crystal	space group	case	functional	EA [eV]
Pb4SSeTe2	C2/m	(010) surface, 8.8 Å film	DFT (PBEsol)	3.78
(11-20)-oriented rhombohedral ordered Mg$_{0.5}$Hg$_{0.5}$I surface	R-3m	t$_{film}$ = 10.2 Å	AM05	2.48
monoclinic titanium dichloride	C2/m	2D form, 2 monolayers	HSE06+D3	4.19
(010)-oriented monoclinic Al$_2$Ge$_2$O$_7$ surface	P2$_1$/c	t$_{film}$ = 4.8 Å	hybrid DFT (HSE06)	3.90
Sc2Se3	Fddd	(001) surface, 22.8 Å film	N12	4.16
(010)-oriented orthorhombic CuHgIS surface	Pna2$_1$	t$_{film}$ = 12.5 Å	GAM	4.16
YInSe2	R3m	(11-20) surface, 4.0 Å film	DFT (LDA)	3.60
RbHS	Cmcm	(100) surface, 4.9 Å film	DFT (PBEsol)	1.43